Calculated properties

At the r2SCAN meta-GGA level, a tetragonal Co3PdNi3(1 0 0) slab [No. 107] (slab thickness = 3.8 Å) shows a mean nearest-neighbour distance of 2.340 Å, a distance between the top and bottom atomic planes of the slab of 3.026 Å and a minimum interatomic distance of 2.193 Å.
At the DFT (PBEsol) level, orthorhombic ordered Na0.5Li0.5O [No. 63] shows a volumetric mass density of 2.316 g/cm^3, a mean nearest-neighbour distance of 1.843 Å, a Li–neighbour distance averaged over the 6 closest atoms of 2.259 Å and a Na–neighbour distance averaged over the 6 closest atoms of 2.305 Å.
At the HISS level, a cubic TiNb2Mo(1 1 0) slab [No. 225] (slab thickness = 4.5 Å) shows a computed electronic band gap of 0.00 eV.
According to r2SCAN meta-GGA, trigonal CoAu2CuSn4 [No. 156] has an a of 4.140 Å, a c-axis length of 10.79 Å, a volumetric mass density of 10.27 g/cm^3, a mean nearest-neighbour distance of 2.629 Å and a minimum interatomic distance of 2.457 Å.
According to r2SCAN meta-GGA, a tetragonal TiAl3N4(1 0 0) slab [No. 139] (slab thickness = 10.3 Å) has a mean nearest-neighbour distance of 2.005 Å, a distance between the top and bottom atomic planes of the slab of 8.385 Å and a minimum interatomic distance of 1.974 Å.
At the DFT-LDA level, the (100) surface of MgAg2Cu [I-4m2] (9.8 Å film) shows a work function of 4.29 eV.
According to GAM, Zn substituting for Fe in FeF3 [I41/amd] (1 in 8) (remark: doubtful: the moment doesn't fit the electron count, so bands are partly filled on this k-mesh) has a net spin magnetization integrated over the cell of 5.252 μ_B and a largest on-site spin moment of 4.167 μ_B.
According to r2SCAN meta-GGA, a Te substitutional on Sb (Te_{Sb}) (site 4 of 4) in monoclinic CdIn4Sb4S [No. 8] (1-in-12 replacement) (remark: doubtful) has a c-axis length of 18.50 Å.
According to HSE06 hybrid DFT, a neutral Cu-on-Ge antisite defect (Cu_{Ge}) (4-fold site) in tetragonal Ba2Cu4SnGe3 [No. 115] (supercell of 30 atoms) has a D(E) averaged from about 0.4 eV below to about 0.4 eV above EF of 0.407 states/eV per atom.
At the HISS level, a (110) thin film of YPtPdIn (slab thickness of about 12 Å) shows a work function of 3.62 eV.
According to rMS-RPBEl, the (010) surface of MnP-type WP [Pnma] (9.7 Å film) has a D(E) averaged from about 0.2 eV below to about 0.2 eV above EF of 0.552 states/eV per atom.
At the SevenNet-0 (machine-learned potential) level, MgMn4ZnSe6 [Amm2] (remark: doubtful: the cell and its end members may not have kept one structure) shows an energy relative to the composition-weighted average of MgMn5Se6 and MgZn5Se6 in their P-62m forms of -10.79 meV/atom.